- ordered Zr0.5Ti0.5WC2 (C2/m, No. 12), (010) face, 7.8 Å film: PBE work function 3.8 eV
- WMoS2Te2 (P-6m2), neutral Mo vacancy, 24-atom cell, from the pure elements: PBE (remark: doubtful: it includes the strain energy of another functional's geometry) formation energy 2.6 eV